Calculated properties

compound & symmetry & system & functional & remark & ⁷³Ge A-tensor principal component with the smallest absolute value [MHz] & intermediate-magnitude principal value of the ⁷³Ge hyperfine tensor [MHz] & largest-magnitude principal value of the ⁷³Ge hyperfine tensor [MHz] \\
\hline
rutile GeO2 & P42/mnm & Mo on Ge's site, charge +1, spin 1/2, about D2h symmetry, nucleus: Ge with 6 O at 1.85 to 1.92 Å, 2.94 Å from the atom with the most spin, mean of 2 alike & HSE06 & the isotropic part lacks core polarization & -43.8 & -44.1 & -46.7 \\